First-principles data

We ran HSE06 on r²SCAN geometries on a Zn atom (neighbours O at 1.94, 2.00 and 2.09 Å; H at 1.53 Å; nearest metal Ga at 3.02 Å; 1.53 Å from the defect) at an O vacancy holding two H (charge 0; as two H on metals; the missing O was bonded to 1 In, 1 Ga and 1 Zn; nearest metals Ga at 1.8 Å, Zn at 1.9 Å, In at 2.2 Å, Ga at 3.2 Å and Ga at 3.5 Å) in amorphous In-Ga-Zn oxide (In:Ga:Zn = 3:2:1) (remark: such values missed their lab check; a learned potential made the glass) and found that its quadrupole coupling C_Q of ⁶⁷Zn is -32.7 MHz and its field-gradient asymmetry η is 0.76.
We ran r²SCAN on a Zn atom (bonded to 4 O; to 5 O without the defect; 3.34 Å from the defect) at an O vacancy holding two H (charge 0; as two H on metals; the missing O was bonded to 3 Ga; nearest metals Ga at 2.1 Å, Ga at 2.3 Å, Ga at 2.9 Å, Zn at 3.0 Å and Ga at 3.2 Å) in amorphous In-Ga-Zn-O (In:Ga:Zn = 1:4:1) (remark: such values missed their lab check; a learned potential made the glass; includes a lasting rearrangement of the glass) and found that its quadrupole coupling C_Q of ⁶⁷Zn is -17.6 MHz and its field-gradient asymmetry η is 0.43.